Q: What does G0W0@ωB97X-D3(BJ)//ωB97X-D3(BJ) give for gaseous CoMe(CO)2 (name: dicarbonyl(methyl)cobalt) (remark: not checked against measurements)?
A: The IE of occupied level 19, numbered from the top with degenerate levels merged is 20.7 eV and the IE of occupied level 20, numbered from the top with degenerate levels merged is 35.7 eV.

Q: What does rev-vdW-DF2 give for the dissociation step Al(N(CH3)2)Cl2_ads → Al(N(CH3)2)Cl_ads + Cl_ads at the Al-terminated (100) facet of NiAl?
A: The breaking Al-Cl bond distance at the TS is 3.31 Å, the magnitude of the TS imaginary frequency with the slab atoms held fixed is 68 cm^-1, the net atomic Bader charges summed over the adsorbate in the transition state is -1.57 e and the zero-point energy contribution to the forward activation barrier is -0.02 eV.

Task: estimate the r2SCAN on HSE06 geometries result for Al on Ge's site next to Al on Ge's site in rutile GeO2 (space group P42/mnm) (charge 0, spin 1, about Cs symmetry).
Answer: integrated spin density summed over all Al sites -0.02 electrons, integrated spin density summed over all Ge sites -0.05 electrons and integrated spin density summed over all O sites 2.07 electrons

Task: estimate the DD-PBE0 on HSE06 geometries result for C on Al's site next to Cl on O's site in α-Al2O3 (space group R-3c) (charge +1, spin 1/2, about C1 symmetry, nucleus: O with 1 C at 1.41 Å and 3 Al at 1.90 to 2.17 Å, 1.41 Å from the atom with the most spin).
Answer: isotropic ¹⁷O hyperfine constant A_iso -31.8 MHz, ¹⁷O anisotropic hfi parameter (A∥ − a)/2 -11.6 MHz, quadrupolar coupling constant χ of oxygen-17 -7.95 MHz and atomic spin population (Voronoi partitioning) 0.057 electrons

Q: What does optB88-vdW//rev-vdW-DF2 give for HI(a) → H(a) + I(a) on the Rh(111) surface predosed with fluorine to a coverage of 11.9 atoms/nm² (1.01 nm² cell) (remark: the same calculation in rev-vdW-DF2 missed its lab check on clean surfaces' barriers; an adsorbed state may be short-lived; no saddle, as the path falls straight to the products)?
A: The energy of the highest point on the proposed path relative to the adsorbed reactant is 0.12 eV.

Q: What does r2SCAN ΔSCF on r2SCAN+rVV10 geometries give for a surface Zr atom (bonded to 6 O, and to O of the adsorbate; 1.3 Å below the adsorbate-free surface's top heavy atom) beside intact adsorbed H2O on monoclinic ZrO2(-111) hydroxylated to 4.5 bridged OH groups/nm² (coverage 0.75 per nm²) (remark: its lab check passed, but had no case like this; a bond of the surface opens; less sure for a transition metal in a compound)?
A: The XPS chemical shift of Zr 3d5/2 from the substrate component is 0.33 eV, the initial-state contribution to the substrate-referenced zirconium 3d5/2 binding-energy shift is 0.21 eV and the relaxation contribution to the Zr 3d5/2 chemical shift with respect to the substrate peak is 0.12 eV.

Task: estimate the DD-PBE0 on HSE06 geometries result for the Ga(Hf)-Ga(Hf) associate in HfZrO4 (hafnium zirconate) (space group #7) (polar orthorhombic phase, Hf and Zr in alternate (001) planes, charge -1, spin 1/2, about C1 symmetry, nucleus: Hf with 7 O at 2.04 to 2.31 Å, 3.6 Å from the atom with the most spin) (remark: this charge is never the stable one; the isotropic part lacks core polarization).
Answer: isotropic component of the ¹⁷⁷Hf hyperfine tensor -7.39 MHz and dipolar ¹⁷⁷Hf hyperfine coupling constant T (A∥ = a_iso + 2T) 0.61 MHz

Task: estimate the HSE06 on r2SCAN geometries result for ZnSe (F-43m) at 6.25% Li occupancy of the Zn site (1.4×10²¹ Li atoms per cm³) (periodic array of neutral dopants, at the undoped r2SCAN lattice, no spin-orbit coupling) (remark: not checked against measurements).
Answer: rms hole–defect scattering matrix element of the dopant multiplied by supercell volume Ω, for q = 0.78 Å⁻¹ at 0.21 eV from the valence band maximum 30 eV Å³

Q: What does HSE06 on r2SCAN geometries give for an O atom (bonded to 1 Ga and 3 Zn at 1.84 to 2.28 Å) in gallium zinc oxide (amorphous, 1 Ga per 1 Zn) (defect-free, quenched sample 4) (remark: such values missed their lab check; a learned potential made the glass)?
A: The C_Q (e²qQ/h) of ¹⁷O is -3.44 MHz.

Q: What does LAK on r2SCAN geometries give for an O atom (bonded to 2 In, 1 Ga and 1 Zn; to 2 In and 1 Ga without the defect; 2.90 Å from the defect) at an O vacancy (charge 0; the missing O was bonded to 2 In and 2 Zn; nearest metals In at 1.9 Å, In at 1.9 Å, Zn at 2.2 Å, Zn at 2.3 Å and Ga at 3.4 Å) in a-InGaZnO4 model prepared by cooling at 3 K/ps (remark: such values missed their lab check; a learned potential made the glass; the sign means little, as η is near 1)?
A: The C_Q (e²qQ/h) of ¹⁷O is -2.65 MHz.

Task: estimate the GGA-PBEsol result for the C(Ge)-Sn(Ge) associate in diamond-cubic germanium (space group #227) (at the measured lattice, charge 0, C3v symmetry, local vibrational mode: the 2nd highest of 2).
Answer: vibrational wavenumber in the harmonic approximation using a cell with 64 sites and a single k point 482 cm^-1

Q: What does PBEsol ΔSCF on r2SCAN+rVV10 geometries give for an S atom (bonded to 2 H, and to Hf of the surface; donating 2 H bonds to O) of intact adsorbed H2S on hydroxylated monoclinic HfO2(001), with 7.6 bridging OH per nm² (coverage 0.95 per nm²) (remark: not checked against measurements)?
A: The sulfur 2p3/2 core-electron binding energy shift (ΔCEBE) from S bonded to 2 H in gaseous H2S is -1.48 eV.